Computed values

| Formula | Case | Theory | Remark | Formation energy of substitutional B at the Rh site relative to BH3(g) − 3/2 H2(g) and Rh(s) [eV] | Segregation energy E_seg with respect to the same type of site at a depth of 3.7 Å (negative if this site is favoured) [eV] |
|---|---|---|---|---|---|
| single B dopant replacing a host atom 1.8 Å under the Rh(100) surface | relaxed B position: off-site | r²SCAN+rVV10 on rescaled rev-vdW-DF2 geometries | the same calculation in rev-vdW-DF2 missed its lab check on pure metals | -0.84 | -1.07 |